Calculated properties

Compound, Symmetry, Case, Method, Remark, Result, measured
V2FeGe, "Ama2, #40", -, r2SCAN, -, maximum local magnetic moment 2.12 Bohr magnetons; volume magnetization μ0M 0.00 T; unsigned degree of spin polarisation at EF 0.00 %; energetic preference for ferromagnetism over the lowest-lying alternative ordering -36 meV per magnetic atom, -
Sc5Ru3, P63/mcm, -, PBEsol, -, modulus of elasticity in shear 41 GPa; Young's modulus 110 GPa, -
ordered Mg0.5Cd0.5Te0.75Se0.25 (201) surface, "P-4m2, #115", -, r²SCAN+rVV10, -, E_surf 0.52 J/m^2, -
ScPd4Au4, I4/mmm, (301) surface, r2SCAN, -, work function 4.76 eV, -
SrMg9Ag3, C2/m, (131) surface, r2SCAN, -, E_surf 0.85 J/m^2, -
V12O29, "C2/m, #12", -, r2SCAN, -, bulk modulus B0 80 GPa, -
MnCo5Ga4, "P4/mmm, #123", -, r2SCAN, -, density 8.92 g/cc; energy above the lowest-energy combination of other phases 13 meV per atom; cohesive energy Ec 4.02 eV per atom; D(EF) 0.35 per eV per atom, -
Ho5CuS4, "C2/m, #12", "neutral missing copper atom (V_Cu), under copper-rich conditions", r2SCAN, -, formation enthalpy 0.70 eV, -
ScWN3, R3c, interstitial Cd, r2SCAN, with one Sc atom pushed out of its site, excess volume of the cell with one added Cd atom over the pristine cell 21.1 Å^3, -
TiPtSi, "Pnma, #62", sulfur in an interstitial position (S_i), r2SCAN, -, Eb of one added S atom -3.34 eV; excess volume of the cell with one added S atom over the pristine cell 19.4 Å^3; ΔM_tot of the cell on adding one S atom 0.00 Bohr magnetons, -
Sc2Pt3Si5 (121) surface, "Ibam, #72", -, r2SCAN, "on (121), S next to Sc, H to Pt and Sc", kinetic barrier to dissociation of surface-bound H2S with the r2SCAN meta-GGA 0.02 eV; transition-state energy ETS for dissociative adsorption of H2S (r²SCAN) -0.81 eV, -
zincblende GaAs, "F-43m, #216", -, r²SCAN+rVV10, -, bulk modulus B0 75 GPa, bulk modulus 75 GPa (cubic)
YNi3Si2 (001) surface, "C2/m, #12", -, r2SCAN, -, E_surf 1.97 J/m^2, -
Cu2MgSiTe4, "I-42m, #121", -, an optimally tuned hybrid (PBE-based), -, tuned short-range exact-exchange mixing parameter 34.2 %; ⟨r²⟩ − ⟨r⟩² of the Wannier function used for tuning 3.02 Å², -
Fe4Ge, "I4/m, #87", -, r2SCAN, -, enthalpy of formation -0.03 eV per atom, -
Na2BeSiO4, P21/c, neutral O vacancy, r2SCAN, -, change in net spin moment caused by a single vacancy 0.00 Bohr magnetons, -
BaSr23Ca8O32, P4/mmm, -, r²SCAN0, -, calculated Eg 5.59 eV, -
RbNi2In9, P6/mmm, (10-10) surface, r2SCAN, "on (10−10), next to Ni", r2SCAN dissociative adsorption energy of H2 (adjacent fragments) 0.09 eV, -
NaNbO2, "P63/mmc, #194", -, r2SCAN, -, density 5.64 g/cc; energy above the lowest-energy combination of other phases -88 meV per atom; cohesive energy Ec 5.76 eV per atom, -
Sr2CdAs2, "Cmc21, #36", -, HSE06, -, calculated Eg 1.19 eV, -
AlSiCN, "Pmc21, #26", -, r²SCAN+rVV10, -, modulus of elasticity in shear 150 GPa; Young's modulus 366 GPa, -
CrB-type YGe, -, -, r²SCAN+rVV10, -, density 5.96 g/cc; energy above the lowest-energy combination of other phases -39 meV per atom; cohesive energy Ec 5.21 eV per atom; D(EF) 0.44 per eV per atom, -
MnWO4, P2/c, -, HSE06, -, calculated direct gap Eg^dir 3.26 eV, -
cubic perovskite BaZrO3 (100) surface, -, atoms: as cut, r²SCAN+rVV10, from the mean of two faces 2.0 eV apart, semilocal IP 4.54 eV; CBM depth below vacuum (semi-local functional) 0.81 eV, -